Calculated properties

formula & space group & case & theory & electronic density of states near the Fermi level (within about 0.4 eV) [states/eV per atom] \\
\hline
Rh₂ZnIn₂ & P4/mbm, No. 127 & neutral antisite Zn on the In sublattice, 30-atom host supercell & r²SCAN+rVV10+SOC & 0.370 \\